Q: What does r²SCAN+rVV10 give for a (211) slab of SO2 [Aea2]?
A: The surface energy is 0.19 J/m2.

Task: estimate the r²SCAN+rVV10 result for a (001) slab of Pb3Sn [P-4m2].
Answer: surface energy 0.40 J/m2

Task: estimate the DFT (r2SCAN) result for a (001) slab of Sr2RuNbO6 [I4/m].
Answer: surface energy 1.32 J/m2

Q: What does DFT (r2SCAN) give for a (001) slab of RbFe2P2 [I4/mmm] (remark: may be polar)?
A: The surface energy is 0.78 J/m2.

Task: estimate the DFT (r2SCAN) result for a (211) slab of Co3Sn7 [Im-3m] (non-spin-polarized).
Answer: surface energy 0.60 J/m2

Q: What does DFT (r2SCAN) give for the (11-20) surface of Zr2SiN [P63/mmc]?
A: The surface energy is 1.69 J/m2.

Q: What does r²SCAN+rVV10 give for a (100) slab of wolframite-type MgWO4?
A: The surface energy is 1.61 J/m2.

Q: What does DFT (r2SCAN) give for a (010) slab of MnRh16Pt7 [Cm]?
A: The surface energy is 2.44 J/m2.

Task: estimate the r²SCAN+rVV10 result for a (10-13) slab of LiScSeS [P3m1].
Answer: surface energy 0.64 J/m2

Task: estimate the DFT (PBEsol) result for a (10-11) slab of Hf3OsCu2 [P-3m1].
Answer: surface energy 2.16 J/m2

Task: estimate the DFT (r2SCAN) result for a (111) slab of Cs2RbYBr6 [Fm-3m] (remark: perhaps lowered by a distortion).
Answer: surface energy 0.13 J/m2

Q: What does r²SCAN+rVV10 give for a (100) slab of YCu2Te3 [C2/m]?
A: The surface energy is 0.38 J/m2.